First-principles data

We ran r2SCAN+rVV10 on an O vacancy near the interface of amorphous Al2O3 on SnO(001) (1.5 Å into the amorphous Al2O3 from interface 2, at a site bonded to 3 Al) (remark: one site in one model; one charge is only metastable; the same calculation in HSE06 missed its lab check) and found that its thermodynamic charge transition level ε(+1/0) referenced to the SnO valence band maximum is -0.53 eV.